First-principles data

| Formula | Case | Theory | Remark | Result |
|---|---|---|---|---|
| bare TiN(100) slab | reaction [C2H4S2]H* + MoO2Cl2 → [C2H4S2]MoO2Cl* + HCl at a full inhibitor layer of 1,2-ethanedithiol (bound by ethanedithiol → C2H5S2* + ½ H2; 3.4 per nm²), cell footprint 1.78 nm² | r2SCAN+rVV10 | not checked against measurements; the reference layer relaxed to a lower form | reaction energy including product desorption, relative to the separated reactants -0.53 eV |
| (0001)-oriented hexagonal La2O3 with a hydroxyl-terminated surface carrying 10.0 OH sites per nm² | reaction MoCl5 → MoCl4* + Cl* at a full inhibitor layer of aniline (bound by aniline + OH* → C6H6N* + H2O; 3.3 per nm²), less one molecule per cell,, A = 1.20 nm², P = 10 Pa | transition-state theory on HSE06-D3(BJ)//r2SCAN+rVV10 | not checked against measurements; a surface atom is drawn up, over an unknown barrier; from a constrained structure, not a true saddle; other bonds change too; the slab has a lower form; the surface has many forms, and lower ones may exist; with estimated vibrations | log10 of the reaction probability at 400 °C 0.0 |
| Si(100)-(2×1), with one H on each dimer atom | reaction Si-H* + Hf(OiPr)4 → Si-OiPr* + HfH(OiPr)3 (Hf(OiPr)4 = tetraisopropoxohafnium), 2.36 nm² cell | ωB97M-V//r2SCAN+rVV10 | not checked against measurements | reaction energy to the adsorbed products, relative to the separated reactants -0.69 eV; reaction energy including product desorption, relative to the separated reactants 0.57 eV; energy required to desorb the gaseous product 1.26 eV |
| amorphous Si2N2O surface terminated with 1.7 NH2, 3.4 OH and 3.4 NH groups per nm² | bis(ethylcyclopentadienyl)ruthenium adsorbed on a full inhibitor layer of (dimethylamino)trimethylsilane (bound by SiMe3(NMe2) + H* → SiC3H9* + C2H7N; 2.5 per nm²), A = 1.18 nm², P = 10 Pa | transition-state theory on rev-vdW-DF2//r2SCAN+rVV10 | not checked against measurements; one patch of a glass that a learned potential made; the slab has a lower form; with estimated vibrations | log10 θ_mol,eq (fractional, non-reactive) at 250 °C -9.5 |
| bare amorphous HfO2 surface | reaction Hf(NMe2)4 → Hf(NMe2)3* + NMe2* (Hf(NMe2)4 = tetrakis(dimethylamido)hafnium) at a full inhibitor layer of aniline (bound by aniline → C6H6N* + H*; 1.7 per nm²), less one molecule per cell,, A = 1.19 nm², P = 10 Pa | transition-state theory on ωB97M-V//r2SCAN+rVV10 | not checked against measurements; from a constrained structure, not a true saddle; one patch of a glass that a learned potential made; other bonds change too; the constraint may raise the top; the reference layer relaxed to a lower form; with estimated vibrations | lg(r_net / s⁻¹) per site, competing pathways excluded, T = 150 °C -0.1; lg(r_net / s⁻¹) per site, competing pathways excluded, T = 250 °C 2.4; lg(r_net / s⁻¹) per site, competing pathways excluded, T = 350 °C 3.8 |
| Cu(110) (clean surface) | bis(ethylcyclopentadienyl)ruthenium adsorbed on a full inhibitor layer of (dimethylamino)trimethylsilane (bound by SiMe3(NMe2) → SiC5H14N* + ½ H2; 1.9 per nm²), cell footprint 1.08 nm² | rev-vdW-DF2//r2SCAN+rVV10 | not checked against measurements | adsorption energy for molecular (undissociated) adsorption, negative if favorable -0.70 eV |
| Ru(0001) (clean surface) | reaction C3H8N* + H2O → NMe3 + OH* at a full inhibitor layer of trimethylamine (bound by NMe3 → C3H8N* + ½ H2; 3.2 per nm²), cell footprint 1.57 nm² | r2SCAN+rVV10 | - | zero-point correction to the activation energy measured from the separated reactants -0.03 eV |
| F-terminated amorphous Al2O3 (7.2 F nm⁻²) | reaction Mo(PhEt)2 → Mo(PhEt)* + PhEt (Mo(PhEt)2 = bis(ethylbenzene)molybdenum), A = 2.22 nm², P = 10 Pa | transition-state theory on rev-vdW-DF2//r2SCAN+rVV10 | this method missed its lab check on sticking probabilities; a higher saddle may lie on the way; a lower path may exist; one patch of a glass that a learned potential made; the saddle covers only part of the step; the slab has a lower form | Arrhenius activation energy of the reaction from the adsorbed state at 250 °C 2.24 eV; lg(k/s⁻¹) for the reaction starting from the adsorbed state, 250 °C -7.9; decadic logarithm of the reverse reaction rate constant, k in s⁻¹, at 250 °C 11.7 |
| Mo(110) (clean surface) | MoF6 adsorbed on a full inhibitor layer of acetic acid (bound by AcOH → C2H3O* + O* + ½ H2; 3.9 per nm²), A = 1.54 nm², P = 10 Pa | transition-state theory on r2SCAN+rVV10 | not checked against measurements; the adsorbed precursor is ionized, so this holds only at about one per cell; with estimated vibrations | log10 θ_mol,eq (fractional, non-reactive) at 400 °C -2.7 |
| bare cubic TaN(100), distorted | reaction Mo(PhEt)2 → C16H19Mo* + H* (by C-H scission, with the H going to the surface's N; Mo(PhEt)2 = bis(ethylbenzene)molybdenum), cell footprint 1.54 nm² | r2SCAN+rVV10 | a structure isn't fully relaxed; the ideal slab's distortion is peculiar to this cell | interatomic distance across the newly formed H–N bond in the relaxed product 1.03 Å |
| wurtzite CoO(0001) with 5.7 bridging OH per nm² (a model of native cobalt oxide) | reaction C6H11* + H2O → C6H12O + H* at a full inhibitor layer of 3-hexyne (bound by hexyne + H* → C6H11*; 2.8 per nm²), cell footprint 1.40 nm² | optB88-vdW//r2SCAN+rVV10 | r2SCAN+rVV10 missed its lab check on layers' densities and losses; a higher saddle may lie on the way; a lower path may exist; this method nearly closes the oxide's gap | saddle-point energy relative to the isolated reactants 1.25 eV |
| bare NiSi(010), in the setting Pnma, whose b is the shortest axis | reaction Hf(NMe2)4 → C8H23HfN4* + H* (by C-H scission; Hf(NMe2)4 = tetrakis(dimethylamido)hafnium), 1.13 nm² cell | r2SCAN+rVV10 | crowded by its periodic images; the slab has a lower form | transition-state Bader charge of the reacting Ni atom -0.31 e; transition-state Bader charge of the reacting Si atom 0.81 e; transition-state Bader charge of the reacting C atom 0.14 e; transition-state Bader charge of the reacting H atom -0.04 e |
| amorphous SiO2 surface with an OH density of 4.1 nm⁻² | reaction O-[C6H15Si]* + HfCl4 → O-HfCl3* + [C6H15Si]Cl at a full inhibitor layer of (tert-butyl)(dimethylamino)dimethylsilane (bound by SiMe2(tBu)(NMe2) + H* → SiC6H15* + C2H7N; 2.1 per nm²), cell footprint 1.45 nm² | rev-vdW-DF2//r2SCAN+rVV10 | not checked against measurements; one patch of a glass that a learned potential made; the slab has a lower form | saddle-point energy relative to the isolated reactants 1.85 eV; reaction barrier from the adsorbed state 2.38 eV; reaction energy to the adsorbed products, relative to the separated reactants 0.11 eV; reaction energy including product desorption, relative to the separated reactants 0.00 eV |
| bare Cu(111) versus 4H-SiC(0001), with one OH on each top Si atom | initial uptake of tetrakis(tert-butoxo)hafnium with no inhibitor, precursor partial pressure 10 Pa | transition-state theory on optB88-vdW//r2SCAN+rVV10 (no better than guessing on published processes) | r2SCAN+rVV10 missed its lab check on sticking probabilities; first steps on ideal surfaces, not a film's selectivity; this approach missed its lab check on selectivity | log10 of the uptake rate ratio, Cu(111) versus hydroxyl-terminated SiC, 150 °C 3.3 |
| disordered RuO2/Ru(0001) with 3.8 OH nm⁻², a stand-in for ruthenium's native oxide | reaction O-H* + Ru(tmm)(CO)3 → O-Ru(CO)3(tmm·H)* (Ru(tmm)(CO)3 = tricarbonyl(trimethylenemethane)ruthenium) at a full inhibitor layer of 3-hexyne (bound by hexyne → C6H10*; 0.6 per nm²), cell footprint 1.57 nm² | optB88-vdW//r2SCAN+rVV10 | not checked against measurements; its electronic state is in doubt; one patch of a glass that a learned potential made | reaction energy to the adsorbed products, relative to the separated reactants -1.55 eV |
| amorphous WO3 with 4.1 OH per nm² (a model of tungsten's native oxide), carrying the product of O-H* + Ru(C6H6)(chd) → O-Ru(C6H6)(chd·H)* | reaction Ru(C6H6)(chd·H)* + H2 → Ru(chd·H)(H2)* + C6H6 (with the co-reactant's H-H bond parted), 1.46 nm² cell, gas at 10 Pa | transition-state theory on optB88-vdW//r2SCAN+rVV10 | not checked against measurements; a higher saddle may lie on the way; a lower path may exist; an unconfirmed saddle; one patch of a glass that a learned potential made; with estimated vibrations | Arrhenius activation energy of the reaction from the adsorbed state at 250 °C 0.33 eV; lg(k/s⁻¹) for the reaction starting from the adsorbed state, 250 °C 8.3; log10 of the reaction probability at 250 °C -3.5 |